Calculated properties

Formula & Symmetry & Case & Functional & Remark & Result \\
\hline
Ba$_{2}$Cu$_{2}$BiSb & P$\bar{4}$m2, No. 115 & - & DFT-HSE06 & - & theoretical smallest direct gap 0.366 eV; hole mass (harmonic mean over directions) 0.077 m_e \\
NaLiTa$_{2}$O$_{6}$ & R3, No. 146 & R3 order with 50% unlike pairs & DFT-HSE06 & - & density 6.528 g/cm³; mean distance to the nearest neighbour 1.922 Å; lattice constant a 5.353 Å; lattice constant c 30.00 Å \\
Mn$_{4}$Co$_{5}$ & I4/mmm, No. 139 & +3.6% uniaxial strain along [100] & DFT-HSE06 & - & density of states within about 0.2 eV of the Fermi level 0.233 states/eV per atom; spin polarisation near the Fermi level -9.20 %; largest spin moment on one atom 3.803 μB \\
Cu$_{4}$Cl$_{2}$IBr & I$\bar{4}$, No. 82 & - & DFT (LDA) & - & hole mass (harmonic mean over directions) 0.635 m_e \\
C$_{6}$H$_{6}$Al$_{2}$F$_{2}$O$_{4}$ & P$\bar{1}$, No. 2 & - & HSE06+D3 & - & density 1.849 g/cm³; mean distance to the nearest neighbour 1.203 Å; lattice constant a 4.937 Å; lattice constant b 5.158 Å; lattice constant c 8.572 Å; mean distance from the Al site to its 2 nearest neighbours 1.775 Å \\
SrPd$_{2}$CdAl & I$\bar{4}$m2, No. 119 & on the lattice of SrPd2GaAl & DFT-r2SCAN & - & density of states within about 0.2 eV of the Fermi level 0.412 states/eV per atom; shear modulus (Hill average) 21.96 GPa; Young's modulus (Hill average) 61.50 GPa; elastic constant C11 124.5 GPa; elastic constant C12 74.19 GPa; elastic constant C13 102.9 GPa \\
Sc2Ni3 & Cmce & - & DFT-HSE06 & - & volume 15.0 Å³ per atom \\
BaGa$_{4}$O$_{7}$ & Pmn2$_{1}$, No. 31 & -0.5% biaxial strain in the (001) plane & r2SCAN-L & - & theoretical smallest direct gap 3.135 eV \\
Cu$_{3}$AlS$_{4}$ & I$\bar{4}$2m, No. 121 & - & BLYP & doubtful: it includes the strain energy of another functional's geometry & formation energy -0.60 eV per atom \\
AgPd$_{2}$Zn & P4/mmm, No. 123 & started as P4/mmm & DFT-r2SCAN & - & transverse speed of sound in a polycrystal 2.079 km/s; elastic Debye temperature 282.5 K \\
BaHgAsF & P4/nmm, No. 129 & - & AM05 & - & theoretical band gap 0.00 eV \\
CaPt$_{6}$B$_{2}$ & P6/mmm, No. 191 & - & rMS-RPBEl & - & formation energy -0.56 eV per atom \\
IrCu6 & R-3m & -1% uniaxial strain along [0001] & DFT-r2SCAN & - & lattice constant a 4.089 Å; lattice constant c 17.34 Å; density 11.38 g/cm³; mean distance to the nearest neighbour 2.420 Å; shortest distance from Ir to its first shell of neighbours 2.498 Å; longest distance from Ir to its first shell of neighbours 2.856 Å \\
LaTiPt$_{2}$Ge$_{2}$ & P$\bar{3}$m1, No. 164 & - & SevenNet-l3i5 (machine-learned potential) & - & elastic constant C44 19.93 GPa; Poisson's ratio (Hill average) 0.400; longitudinal speed of sound in a polycrystal 3.817 km/s; transverse speed of sound in a polycrystal 1.560 km/s; elastic Debye temperature 195.4 K \\
InGeP & P6$_{3}$mc, No. 186 & -4.5% biaxial strain in the (11-20) plane & WC & - & density of states within about 0.2 eV of the Fermi level 0.333 states/eV per atom \\
Ti$_{3}$Pd$_{13}$ & P$\bar{6}$m2, No. 187 & - & EAM (force field) & without LO-TO splitting & highest zone-center phonon frequency 259 cm⁻¹ \\